Formula; Space group; Theory; Result
ScRh2Sn; P4/mmm; r2SCAN; "electric field gradient Vzz at Sn 7.00 ×10²¹ V/m²; ηQ(Sn) 0.00"
RbClF6; R-3; r2SCAN; energy separation between the two highest valence bands 1.46 eV